α-cristobalite SiO$_{2}$ (101) with silanol number α$_{OH}$ = 4.9 nm⁻² (single silanols), Hf atom (in C12H29HfO4; bonded to 4 O, and to 2 O of the surface) of reacted Hf(OiPr)4 (turned into C12H29HfO4 (with H from the slab, on O)), at a coverage of 0.61/nm² by PBEsol ΔSCF on r²SCAN+rVV10 geometries (remark: its lab check passed, but had no case like this; its calibration, in a metal, may not carry over; other products may be lower; less sure for a transition metal in a compound) => Hf 4f7/2 XPS peak position on a binding-energy scale zeroed at the adsorbate-free surface's vacuum level and calibrated with one measured line 21.07 eV
amorphous In-Ga-Zn oxide (In:Ga:Zn = 1:1:4), Zn atom (with a share of the trapped electrons; neighbours O at 1.96, 2.09 and 2.19 Å; nearest metal Ga at 2.57 Å; 1.72 Å from the defect) at an O vacancy (charge 0; the missing O was bonded to 1 In, 1 Ga and 2 Zn; nearest metals Ga at 1.6 Å, Zn at 1.7 Å, In at 2.4 Å, Zn at 2.6 Å and Zn at 3.3 Å) by LAK on r²SCAN geometries (remark: such values missed their lab check; a learned potential made the glass) => zinc-67 quadrupolar coupling C_Q -24.8 MHz, EFG tensor asymmetry 0.70
tetragonal (P42/nmc) HfO2 with La on 6.25% of the cation sites, Y on 6.25% of the cation sites and compensating vacancies on 3.12% of the O sites, stress-free, one quasi-random Hf28La2Y2O62 cell by r²SCAN+rVV10 (remark: the tetragonal cell is distorted, and is tetragonal only on average) => mean atomic charge of La from Bader analysis 2.15 e, mean atomic charge of Hf from Bader analysis 2.73 e, mean atomic charge of Y from Bader analysis 2.26 e, mean atomic charge of O from Bader analysis -1.38 e
amorphous InGaZnO$_{4}$ generated with a cooling rate of 270 K/ps, O atom (neighbours Ga at 1.92 Å (which has 6 O), In at 2.05 Å (5 O), Zn at 2.10 Å (5 O), In at 2.34 Å (5 O); 3.54 Å from the defect) at an O vacancy (charge +1; the missing O was bonded to 3 In and 1 Ga; nearest metals In at 2.1 Å, In at 2.3 Å, Ga at 2.7 Å, In at 2.8 Å and In at 3.6 Å) by r2SCAN (remark: a learned potential made the glass; it may ionize in a larger cell; this form is never the stable one in HSE06) => local s spin magnetization inside the PAW sphere 0.005 electrons, l = 1 projected spin population in the atom's PAW augmentation sphere 0.039 electrons
splitting of chemisorbed SiF$_{3}$I into adsorbed SiF$_{2}$I and a fluorine adatom on Si-terminated TaSi$_{2}$(10$\bar{1}$2) by rev-vdW-DF2 (remark: a lower path, on which other bonds change too, may exist) => F-Si bond length in the transition state (breaking bond) 1.67 Å, ν‡ (magnitude of the imaginary frequency, fixed slab) 121 cm^-1, net QTAIM charge on the adsorbate in the transition state -0.30 e, zero-point energy contribution to the forward activation barrier -0.03 eV
AlMe2Cl adsorbed on fluorinated wurtzite ZnO(0001), with 5.6 bridging F per nm², adsorbed without dissociation, 0.92/nm² by HSE06-D3//r²SCAN+rVV10 (remark: not checked against measurements; the slab has an unscreened polarization field; at best metastable, as a reacted form is lower in r2SCAN+rVV10; a bond of the surface opens) => adsorption energy relative to half a free dimethylaluminium chloride molecule, [AlMe2Cl]2 -1.89 eV
N(CH$_{3}$)$_{3}$ loss from AlH$_{3}$(N(CH$_{3}$)$_{3}$)* to give AlH$_{3}$* + N(CH$_{3}$)$_{3}$* on tungsten (110) by rev-vdW-DF2 (remark: this method missed its lab check; the barrier may be too low, as DFT didn't follow the whole path; it probably has a faster way to split) => barrier height from the adsorbed reactant to the transition state 1.43 eV, transition-state energy referenced to the vapor-phase reactant -2.40 eV
β-phase Si$_{3}$N$_{4}$ (0001) surface functionalized with NH$_{2}$ at 6.0 groups/nm² and NH at 6.0 groups/nm², etch step (*N)2(*NH)SiF + HF(g) + H2O(g) → (*N)2SiF2···*NH2 + H2O(g) (HF adding across the Si-N back bond (to *NH), with H2O as the proton's relay; biaxially strained by +4%), simulation cell of 1.62 nm² by r²SCAN+rVV10 => zero-point vibrational energy (ZPVE) correction to the coadsorption energy of the two unreacted molecules 0.19 eV, ZPE contribution to the overall reaction energy (reactants and products both separated) 0.14 eV
decomposition of adsorbed Ir(CH$_{2}$CHCH$_{2}$)(CO)$_{3}$ to adsorbed Ir(CH$_{2}$CHCH$_{2}$)(CO)$_{2}$ and adsorbed CO on Al/Ir-terminated IrAl(110) by RPBE//rev-vdW-DF2 => barrier height from the adsorbed reactant to the transition state 0.48 eV, transition-state energy referenced to the vapor-phase reactant -1.21 eV
outward diffusive transport of F at the mixed Al–Sc termination of Al$_{3}$Sc(111), 1.1 F atoms/nm², from the lowest-energy site at a depth of 2.15–4.3 Å to the lowest-energy site within 2.15 Å below the surface by BEEF-vdW on rescaled rev-vdW-DF2 geometries (remark: not checked against measurements) => overall energy barrier without zero-point correction 0.13 eV
asymmetric 40.5° grain boundary (5 -14 3)/(-5 -13 6) (Σ23) in CsCl-type ScAl by PBEsol + Landauer transport (remark: the same calculation in r2SCAN missed its lab check on pure metals' clean boundaries; may depend on the cell's size; may not be converged) => area-normalized resistance 4.36 fΩ m², mean probability of electron backscattering at the interface 62.3 %, area-normalised Landauer conductance, G/A 0.1431 ×10¹⁵ S/m²
clean α-Al$_{2}$O$_{3}$(0001) slab, surface Al atom (bonded to 3 O, and to C of the adsorbate; 0.5 Å above the adsorbate-free surface's top heavy atom; one of 2 alike) beside reacted InMe3 (split into CH3In (on O) and 2 × CH3 (on Al)), at a coverage of 0.73/nm² by r²SCAN on r²SCAN+rVV10 geometries (remark: other products may be lower) => initial-state Bader charge of Al (no core hole) 2.44 e, Bader charge of Al with the core hole (hole charge included) 2.81 e
O-site N in amorphous In-Ga mixed oxide ([In]:[Ga] = 1:5), on a threefold-coordinated O site with Ga neighbors at 1.84, 1.90 and 1.98 Å in the pristine host by r2SCAN (remark: a learned potential made the glass; not checked against measurements, and a related check on crystals missed; one site in one model; includes a lasting rearrangement of the glass) => (+1/−1) CTL above the VBM 1.23 eV
pair of neutral K and Ru atoms in vacuum, lowest state found, referenced to the free atoms by scalar-relativistic ωB97M-V (remark: not checked against measurements) => energy relative to the separated atoms at R = 0.6 Å 856.8 eV, energy relative to the separated atoms at R = 0.7 Å 515.6 eV, energy relative to the separated atoms at R = 0.8 Å 305.5 eV, energy relative to the separated atoms at R = 0.9 Å 183.4 eV, energy relative to the separated atoms at R = 1 Å 113.8 eV, energy relative to the separated atoms at R = 1.1 Å 72.88 eV
LuOs2 in P63/mmc, r2SCAN structure by LAK => Sharvin conductance per unit area through the (0001) plane 0.898 ×10¹⁵ S/m², Sharvin conductance per unit area through the (10$\bar{1}$0) plane 0.498 ×10¹⁵ S/m², Sharvin conductance per unit area through the (11$\bar{2}$0) plane 0.508 ×10¹⁵ S/m², Sharvin conductance per unit area through the (10$\bar{1}$1) plane 0.668 ×10¹⁵ S/m²
atomic sulfur on Ru(0001), 1.7 × 10¹⁴ S atoms/cm², lowest-energy position by RPBE on rescaled rev-vdW-DF2 geometries (remark: the same calculation in rev-vdW-DF2 missed its lab check on pure metals) => adsorption energy E$_{ad}$ of sulfur with μ_S = E(H$_{2}$S) − E(H$_{2}$) (gas-phase molecules, E$_{ad}$ < 0 exothermic) -2.13 eV